| compound | space group | method | magnetic moment [μB per atom] |
|---|---|---|---|
| ordered CsI₀.₅Cl₂.₅ | P2₁/m, No. 11 | r²SCAN | 0.00 |